compound & system & functional & minimum N-In distance between adsorbate N and surface In [Å] & largest C-N bond length change, adsorbed minus free molecule [Å] & largest N-H bond length change, adsorbed minus free molecule [Å] \\
\hline
aniline adsorbed on bare InAs(110) & coverage 0.64 per nm², intact & r2SCAN+rVV10 & 2.49 & 0.035 & 0.015 \\